Simulation summary

## Cu_Rh at the Σ3 (111)[1-10] STGB in CsCl-type RhAl, solute concentration at the boundary of 1 atom/0.61 nm²
DFT-PBEsol results
remark: not checked against measurements; the solute relaxes over 1 Å off that site
segregation energy from a substitutional site in bulk RhAl (negative if bound) (most stable site): -0.59 eV